CaZn$_2$(O$_2$)(PO$_4$)$_2$ in Pbcn, orthorhombic; DFT-r2SCAN; theoretical bandgap energy 1.81 eV
Fr2TlInF6 in Fm-3m; DFT-HSE06; theoretical bandgap energy 5.41 eV
Ce$_2$Fe$_2$O$_5$S$_2$ in I4/mmm, tetragonal; DFT-HSE06; theoretical bandgap energy 1.27 eV
Ni$_4$P$_3$S$_5$ in R3, rhombohedral; DFT-HSE06; theoretical bandgap energy 0.00 eV
Cs$_2$Ge$_4$O$_7$ in P-3m1, trigonal; DFT-r2SCAN; theoretical bandgap energy 3.74 eV
BaCa$_2$MgSi$_2$O$_8$ in P-3, trigonal; GW (G0W0 from r²SCAN); theoretical bandgap energy 8.12 eV
KNaVO$_3$ in C2/c, monoclinic; DFT-HSE06; theoretical bandgap energy 3.23 eV
Ra$_2$FeNpO$_6$ in I4/mmm, tetragonal; DFT-HSE06; theoretical bandgap energy 1.85 eV